Computed values

## hydroxylated m-HfO2(-111) slab with 2.3 singly coordinated and 2.3 bridge-bonded OH groups per nm² of surface, surface O atom (bonded to H and Hf, and to Ti of the adsorbate; accepting an H bond from O; 0.1 Å above the adsorbate-free surface's top heavy atom) beside intact adsorbed Ti(OiPr)4, coverage 0.57 per nm²
PBEsol ΔSCF on r2SCAN+rVV10 geometries results
remark: its lab check passed, but had no case like this
core-level O 1s binding energy (from the vacuum level of the adsorbate-free surface, calibrated to one measured line): 536.56 eV
core-level O 1s binding-energy shift (relative to the substrate's own line): 1.21 eV